Calculated properties

PET-OMat-S (machine-learned potential) run on LaZnCu₄ intermetallic [F4̄3m] finished: average volume per atom = 15.9 Å^3/atom
DFT-r2SCAN run on Nb₂W₃ intermetallic [R3̄m] finished: density = 14.79 g cm⁻³, mean NN distance = 2.772 Å, unit-cell edge length a = 4.540 Å, length of lattice vector c = 13.92 Å, average of the 8 shortest interatomic distances from the Nb site = 2.783 Å
DFT-r2SCAN run on BeMg₂ZnTe₄ (beryllium magnesium zinc telluride) [P4̄2m] finished: orientationally averaged electronic relative permittivity εr,∞ = 6.102, mean long-wavelength refractive index = 2.470, signed birefringence (nε − nω) = -0.028
PET-MAD-S 1.6 (machine-learned potential) run on La2Se3 [C2/c] finished: heat of formation = -2.25 eV atom⁻¹ [experiment: La2Se3 (I-43d): formation enthalpy -933.5 kJ/mol]
HSE12s run on LaAg2Al3 [P6/mmm] finished: average volume per atom = 20.0 Å^3/atom
PET-OMat-S (machine-learned potential) run on ZrTiTa2Mo6 [Amm2], -0.5% biaxial strain in the (001) plane finished: average volume per atom = 16.8 Å^3/atom
DFT-PBEsol run on ordered Hf₀.₇₅Ti₀.₂₅C [Pmmm] finished: average volume per atom = 11.7 Å^3/atom
DFT (LDA) run on ordered Ga₀.₅Al₀.₅N [R3̄m], under uniaxial strain of +2.25% in the [0001] direction, other dimensions fixed finished: calculated band gap = 1.61 eV